First-principles data

orthorhombic Ta<sub>3</sub>Nb<sub>3</sub>MoW<sub>2</sub>Mn<sub>3</sub> (Imm2, orthorhombic) by DFT-PBEsol → density of states within about 0.4 eV of the Fermi level 0.635 states/eV per atom, shear modulus (Hill average) 101.8 GPa, Young's modulus (Hill average) 268.1 GPa, highest zone-centre vibration of the computed cell 252.7 cm⁻¹, energy of mixing from TaNbMoMn and TaNbWMn in the F-43m structure -0.323 meV/atom, Poisson's ratio (Hill average) 0.317
PtAg2In (I-4m2) by DFT (LDA) (remark: doubtful: it relaxed to a cell whose proportions differ from the given one's by over 8%) → density of states within about 0.2 eV of the Fermi level 0.348 states/eV per atom, mean Fermi velocity 9.708 10⁵ m/s
KPbIrH6 (P3m1) by PBEsol+SOC → electron effective mass 0.99 electron masses
rhombohedral Al<sub>5</sub>P<sub>3</sub>Sb<sub>2</sub> (R3m, rhombohedral) by GW (G0W0 from HSE06) → calculated band gap 0.91 eV
tetragonal Zr<sub>8</sub>Co<sub>2</sub>NiPt (P422, tetragonal) by DFT-HSE06 → calculated band gap 0.00 eV
hexagonal Sn<sub>2</sub>CSi (P-6m2, hexagonal) by DFT-r2SCAN → density of states within about 0.2 eV of the Fermi level 0.128 states/eV per atom
monoclinic Zn<sub>3</sub>Pt<sub>6</sub>CoNi<sub>2</sub> (C2/m, monoclinic), on the lattice of Mg3Pt6CoNi2 by PBEsol+SOC → density of states within about 0.4 eV of the Fermi level 0.897 states/eV per atom, largest spin moment on one atom 1.888 μB, largest orbital moment on one atom, in size 0.127 μB
orthorhombic Mg<sub>3</sub>Mo<sub>2</sub>WRh<sub>6</sub> (Cmmm, orthorhombic) by SevenNet-l3i5 (machine-learned potential) → volume 15.3 Å³ per atom
tetragonal Ir<sub>5</sub>InAl<sub>4</sub> (P4/mmm, tetragonal) by DFT-HSE06 → calculated band gap 0.00 eV
trigonal Ca<sub>2</sub>CdO<sub>3</sub> (P-3m1, trigonal), on the lattice of Ca2MgO3 by DFT (LDA) → lowest optical phonon at the zone centre (negative if imaginary) 138.5 cm⁻¹, mean electronic relative permittivity 4.352, long-wavelength refractive index (mean over directions) 2.086, birefringence (extraordinary less ordinary index) -0.017
triclinic CdGaAlSSe<sub>3</sub> (P1, triclinic), +1% biaxial strain in the (001) plane by SevenNet-0 (machine-learned potential) (remark: without LO-TO splitting) → highest zone-center phonon 381 cm⁻¹
orthorhombic K<sub>2</sub>Al<sub>2</sub>Po<sub>3</sub>Te (Fmm2, orthorhombic) by DFT-PBEsol → electron effective mass 0.29 electron masses
rhombohedral NaLiSn<sub>2</sub>Br<sub>6</sub> (R3, rhombohedral) by DFT-HSE06 → calculated smallest direct gap 3.704 eV, hole mass (harmonic mean over directions) 1.013 m_e, shear modulus (Hill average) 4.06 GPa, Young's modulus (Hill average) 10.41 GPa, elastic constant C11 15.59 GPa, elastic constant C12 8.19 GPa
trigonal Na<sub>4</sub>SeS<sub>3</sub> (P3m1, trigonal) by DFT-r2SCAN → volume 22.8 Å³ per atom
trigonal Ag<sub>3</sub>O (P-31m, trigonal) by DFT-r2SCAN → formation energy -0.13 eV per atom
orthorhombic ScMoB<sub>2</sub> (Amm2, orthorhombic) by r²SCAN+D3(BJ) → formation energy -0.66 eV per atom
rhombohedral Sc<sub>2</sub>PN (R-3m, rhombohedral) by DFT-HSE06 → volume 14.6 Å³ per atom
monoclinic Cs<sub>2</sub>WO<sub>2</sub>S<sub>2</sub> (C2/c, monoclinic), -2.25% biaxial strain in the (001) plane by DFT-r2SCAN → strain normal to the (001) plane 1.510 %
MgTlBiCl6 (P312), +1.2% biaxial strain in the (11-20) plane by DFT-HSE06 → volume 32.5 Å³ per atom
anti-ThCr2Si2-type Gd<sub>2</sub>BiO<sub>2</sub> by HSE12 → volume 20.9 Å³ per atom
rhombohedral Pb<sub>4</sub>SnSe<sub>2</sub>Te<sub>3</sub> (R3m, rhombohedral), -3% biaxial strain in the (0001) plane by DFT-HSE06 (remark: doubtful: the gap is so narrow that the bands may be crossed or inverted) → calculated smallest direct gap 0.628 eV
trigonal Mg<sub>4</sub>Zn<sub>4</sub>S<sub>7</sub>Se (P3m1, trigonal) by DFT-r2SCAN → lowest optical phonon at the zone centre (negative if imaginary) 27.71 cm⁻¹, mean electronic relative permittivity 4.623, long-wavelength refractive index (mean over directions) 2.150, birefringence (extraordinary less ordinary index) -0.023
orthorhombic MgCd<sub>4</sub>SSe<sub>4</sub> (Imm2, orthorhombic) by DFT-PBEsol (remark: doubtful) → static dielectric constant 10.1
GaAl4AsSb4 (R3m), -3% biaxial strain in the (0001) plane by DFT-PBEsol → lattice constant a 4.162 Å, lattice constant c 53.39 Å, density 4.600 g/cm³, mean distance to the nearest neighbour 2.564 Å, shortest distance from Al to its first shell of neighbours 2.457 Å, longest distance from Al to its first shell of neighbours 2.655 Å
ScGaSe2Te (Imm2, orthorhombic) by DFT-PBEsol → density of states within about 0.4 eV of the Fermi level 0.302 states/eV per atom, energy of mixing from Sc2Se2Te and Ga2Se2Te in the Immm structure 74.67 meV/atom
monoclinic Ba<sub>4</sub>ZnCuO<sub>6</sub> (C2/m, monoclinic) by SevenNet-l3i5 (machine-learned potential) → formation energy -2.03 eV per atom
tetragonal LaAgOSe (P4/nmm, tetragonal) by DFT-HSE06 (remark: doubtful: it includes the strain energy of another functional's geometry) → formation energy -2.15 eV per atom
orthorhombic ZnSb<sub>2</sub> (Pna2<sub>1</sub>, orthorhombic) by DFT-PBEsol → volume 30.5 Å³ per atom
tetragonal Ga<sub>3</sub>BN<sub>2</sub>P<sub>2</sub> (P-4m2, tetragonal) by DFT-r2SCAN → shear modulus (Hill average) 99.01 GPa, Young's modulus (Hill average) 243.3 GPa, elastic constant C11 300.5 GPa, elastic constant C12 41.21 GPa, elastic constant C13 105.0 GPa
trigonal RbMgBiBr<sub>6</sub> (P312, trigonal), on the lattice of CsMgBiBr6 by PET-OMat-S (machine-learned potential) (remark: without LO-TO splitting) → highest zone-center phonon 219 cm⁻¹
monoclinic WRuN (C2/m, monoclinic) by DFT-PBEsol → longitudinal speed of sound in a polycrystal 6.145 km/s, transverse speed of sound in a polycrystal 3.125 km/s, elastic Debye temperature 464.1 K
cubic Mn<sub>2</sub>RuSi (F-43m, cubic) by DFT-r2SCAN (remark: doubtful: the run may have ended in a false, metastable or unconverged electronic or spin state) → lowest optical phonon at the zone centre (negative if imaginary) 179.7 cm⁻¹